Calculated properties

[SevenNet-0 (machine-learned potential)] CoRh2 intermetallic (Fm-3m): shear modulus (Hill average) = 22.07 GPa, Young's modulus (Hill average) = 63.15 GPa, elastic constant C11 = 203.6 GPa, elastic constant C12 = 124.7 GPa, elastic constant C44 = 14.65 GPa, Poisson's ratio (Hill average) = 0.430